With r2SCAN meta-GGA, we obtain for ordered In0.5Ga1.5S3 (P1, no. 1) an average distance from In to its 4 nearest neighbors of 2.536 Å.

With r2SCAN+D3(BJ), we obtain for In3GaTeSe2S (Pm, no. 6) an average distance from In to its 4 nearest neighbors of 2.663 Å and an average distance from Ga to its 4 nearest neighbors of 2.567 Å.

With r2SCAN meta-GGA, we obtain for In2Ga3BAs6 (Pm, no. 6) an average distance from In to its 4 nearest neighbors of 2.588 Å and an average distance from Ga to its 4 nearest neighbors of 2.466 Å.

Calculations on InGa3Se4Te4 (P1, no. 1) with HSE06 hybrid DFT yield an average distance from In to its 4 nearest neighbors of 2.775 Å.